Calculated properties

[r²SCAN+rVV10] ordered Ge0.5Si0.5C (space group #115): formation energy from the elements = -0.03 eV per atom